Crystal & Symmetry & Case & Functional & Result \\
\hline
TaScO$_{4}$ & I$\bar{4}$m2, no. 119 & - & r2SCAN+D3(BJ)-ATM & hole mass (harmonic mean over directions) 1.805 m_e \\
Al$_{2}$MoW & Pm, no. 6 & - & PBEsol+DMFT & largest lasting moment of a d shell in the paramagnet 0.085 μB; largest instantaneous moment of a d shell 1.729 μB; mass enhancement of the quasiparticles 1.053 \\
Cu2HgPbS4 & I-42m & at 3 GPa & PBEsol & volume 20.8 Å³ per atom \\
Sc4CuPd3 & P4/mmm & - & r2SCAN & density 6.625 g/cm³; mean distance to the nearest neighbour 2.831 Å; lattice constant a 3.284 Å; lattice constant c 13.07 Å; mean distance from the Cu site to its 8 nearest neighbours 2.821 Å \\